Relaxed structures from a DFT study of the aqueous equilibrium [V(H2O)6]³⁺ + SO4²⁻ ⇌ [V(SO4)(H2O)5]⁺ + H2O; ligand, in any protonation state: sulfate

They can include metastable forms and fragments. Learned potentials proposed many of the starting structures.

A dissolved species (10 H, 9 O, 1 S and 1 V atoms, charge +1, triplet), relaxed in B3LYP-D4 in a continuum of water:
21
pbc="F F F"
V -0.149 -0.436 -0.07
O 1.054 2.817 -0.105
S -0.215 2.625 0.624
O -0.856 1.332 0.013
O -1.162 3.703 0.419
O 0.024 2.326 2.049
O 0.651 -0.245 1.813
O -1.79 -1.286 0.787
O 1.583 0.328 -0.84
O -1.08 -0.722 -1.899
O 0.68 -2.288 -0.334
H 0.507 0.683 2.15
H 1.597 -0.443 1.92
H -2.25 -2.032 0.366
H -1.835 -1.415 1.75
H 1.765 0.167 -1.782
H 1.607 1.316 -0.692
H -1.533 0.046 -2.286
H -0.565 -1.13 -2.617
H 0.325 -2.924 -0.978
H 1.642 -2.422 -0.288

A dissolved species (10 H, 9 O, 1 S and 1 V atoms, charge +1, triplet), relaxed in B3LYP-D4 in a continuum of water:
21
pbc="F F F"
V 0.483 -0.074 0.028
O -2.742 0.093 1.276
S -2.648 -0.416 -0.211
O -1.286 -1.043 -0.309
O -2.72 0.745 -1.092
O -3.697 -1.386 -0.373
O -0.051 1.309 -1.39
O 2.322 0.853 0.313
O 1.352 -1.147 -1.534
O 1.037 -1.681 1.206
O -0.306 0.844 1.441
H 1.729 -1.538 1.874
H 2.322 1.718 0.758
H 2.116 -0.806 -2.026
H 0.317 2.207 -1.339
H -0.048 1.766 1.607
H -1.031 1.389 -1.469
H 0.318 -2.164 1.649
H 1.45 -2.112 -1.479
H 2.916 0.938 -0.452
H -1.834 0.506 1.52

A dissolved species (10 H, 9 O, 1 S and 1 V atoms, charge +1, triplet), relaxed in B3LYP-D4 in a continuum of water:
21
pbc="F F F"
V 0.121 -0.439 0.001
O -0.375 0.933 1.23
S -0.941 2.363 0.933
O 0.079 3.024 0.094
O -2.197 2.156 0.188
O -1.14 3.016 2.213
O -1.486 0.007 -1.197
O 0.845 -1.833 -1.308
O 1.663 -1.031 1.253
O -1.032 -1.846 0.925
O 1.226 0.926 -1.04
H -1.958 0.814 -0.849
H 1.814 -0.489 2.047
H 0.969 1.849 -0.757
H 0.996 -2.758 -1.047
H -1.95 -1.994 0.641
H 2.537 -1.192 0.858
H 2.194 0.859 -0.98
H -0.66 -2.707 1.181
H 0.599 -1.827 -2.249
H -1.304 0.168 -2.139

A dissolved species with 12 outer waters (34 H, 21 O, 1 S and 1 V atoms, charge +1, triplet), relaxed in B3LYP-D4 in a continuum of water:
57
pbc="F F F"
V -0.02 -0.651 0.46
O 1.304 2.521 1.064
S -0.049 2.298 1.643
O -0.692 1.161 0.813
O -0.907 3.465 1.482
O 0.059 1.827 3.028
O 0.944 -0.693 2.3
O -1.603 -1.543 1.312
O 1.634 0.221 -0.367
O -1.077 -0.622 -1.29
O 0.752 -2.428 -0.033
H 0.733 0.112 2.829
H 1.946 -0.776 2.291
H -2.194 -2.117 0.744
H -1.445 -1.992 2.188
H 1.578 0.475 -1.335
H 1.81 1.067 0.105
H -1.169 0.198 -1.85
H -1.023 -1.417 -1.862
H 0.32 -2.923 -0.774
H 1.751 -2.568 -0.023
O -3.426 1.364 0.119
H -3.505 2.189 -0.383
H -2.474 1.299 0.341
O -3.131 -2.928 -0.356
H -3.683 -2.18 -0.72
H -3.754 -3.581 -0.003
O 3.571 -0.809 2.192
H 3.765 0.167 2.133
H 4.014 -1.123 2.995
O 3.813 1.869 2.107
H 2.927 2.161 1.798
H 4.437 2.243 1.466
O -0.932 -3.267 -1.944
H -1.789 -3.361 -1.463
H -0.942 -3.904 -2.673
O -4.471 -0.776 -1.25
H -4.064 0.005 -0.795
H -4.31 -0.627 -2.195
O 1.663 3.717 -1.469
H 1.616 3.362 -0.557
H 1.734 2.915 -2.025
O -0.775 -2.5 3.655
H 0.05 -2.027 3.428
H -0.537 -3.44 3.655
O -1.245 1.581 -2.74
H -1.301 2.437 -2.23
H -1.897 1.637 -3.453
O 1.451 1.2 -2.815
H 1.849 0.801 -3.603
H 0.486 1.295 -2.999
O 3.346 -2.669 0.172
H 3.822 -2.403 -0.63
H 3.543 -1.968 0.838
O -1.126 3.91 -1.392
H -0.149 3.987 -1.506
H -1.232 3.808 -0.425
